When GaIn2P2Sb (#8) is calculated with HSE12+SOC, the theoretical band gap is 0.78 eV.
We ran WC on In2Ba (#74) (+1.5% biaxial strain in the (001) plane) and found that its theoretical band gap is 0.00 eV.
When TiZrMgO5 (#36) is calculated with mBEEF, the theoretical band gap is 3.82 eV.
When Zn2La2PSbO2 (#99) (+1.5% uniaxial strain along [100]) is calculated with PBEsol, the theoretical band gap is 0.00 eV.
When Au2Pt4CdMg5 (#139) (at 5 GPa) is calculated with WC, the theoretical band gap is 0.00 eV.
When Pd2Ra3BaO6 (#5) is calculated with HSE06, the theoretical band gap is 1.54 eV.
When Sc4InY3Te4 (#107) is calculated with r²SCAN, the theoretical band gap is 0.00 eV.
When Hg3SSe2 (Cc) is calculated with r2SCAN+D3(BJ)-ATM, the theoretical band gap is 0.00 eV.